{"compound": "the reaction CH3NH* → CH2NH* + H* on Si-terminated NiSi2(111)", "method": "harmonic transition-state theory on rev-vdW-DF2", "remark": "this method missed its lab check on barriers", "log10 of the forward rate constant in s⁻¹ at 200 °C": 2.1, "log10 of the forward rate constant in s⁻¹ at 300 °C": 3.8, "log10 of the forward rate constant in s⁻¹ at 400 °C": 5.0, "log10(k_rev/s⁻¹) at 300 °C, per site at unit coverages": 9.6}
{"compound": "reaction MoF4Cl2(g) + e⁻ → MoF3Cl2⁺(g) + F⁻(g) + e⁻", "method": "CCSD(T)//ωB97X-D3(BJ)", "remark": "not checked against measurements; some of this molecule's thresholds have a large triples correction", "thermodynamic energy threshold E_thr at 0 K [eV]": 9.43}
{"compound": "1,3-dimethylimidazol-2-ylidene adsorbed on amorphous SiO2 with 2.1 OSiMe3 and 2.1 OH per nm²", "system": "coverage 0.69 per nm², intact", "method": "ωB97M-V//r²SCAN+rVV10", "remark": "not checked against measurements; distant slab atoms move, so it may depend on the cell's size; one small patch, and a learned potential made the glass; the surface is metastable, as it has a lower form; at best metastable, as a reacted form is lower in r2SCAN+rVV10; a bond of the surface opens", "adsorption energy E_ads (negative = exothermic) [eV]": -0.75}
{"compound": "an extra Ru atom in amorphous Zr2Al2O7", "system": "charge 0, mean over cells", "method": "HSE06 on r²SCAN geometries", "remark": "not checked against measurements; a learned potential made the glass", "migration barrier over 10 Å from the lowest-energy site [eV]": 2.60}
{"compound": "monoclinic gallia", "system": "gallium-site magnesium, charge 0, spin 1/2, on the Ga site with 6 O at a mean 2.00 Å, about C1 symmetry, nucleus: Ga with 4 O at 1.81 to 1.92 Å, 1.92 Å from the atom with the most spin", "method": "DFT-HSE06", "remark": "the isotropic part lacks core polarization", "A_iso(⁶⁹Ga) [MHz]": -75.9, "Ga-69 dipolar hyperfine constant A_dip (A∥ = A_iso + 2A_dip) [MHz]": 2.12}
{"compound": "InMe3 adsorbed on hydroxylated hexagonal La2O3(0001), with 10.0 OH per nm²", "system": "coverage 0.83 per nm², intact", "method": "ωB97M-V//r²SCAN+rVV10", "remark": "not checked against measurements; one of several forms of this termination; the surface is metastable, as it has a lower form; a bond of the surface opens", "adsorption energy E_ads (negative = exothermic) [eV]": -1.61}
{"compound": "one Ni atom on free-standing 1H-MoS2 single layer with one column of S (upper and lower) substituted by O", "method": "RPBE on r²SCAN+rVV10 geometries", "remark": "the same calculation in r2SCAN+rVV10 missed its lab check", "transition-state energy for penetration relative to the free atom [eV]": 1.63, "energy difference between the penetration transition state and an adatom on the pristine sheet, positive if the transition state is higher [eV]": 4.28}
{"compound": "the gas-phase dissociative ionization e⁻ + SiF(OMe)3 → Si(OMe)3⁺ + F + 2 e⁻", "method": "B2GP-PLYP-D3(BJ)//ωB97X-D3(BJ)", "remark": "not checked against measurements", "thermodynamic energy threshold E_thr at 0 K [eV]": 12.98}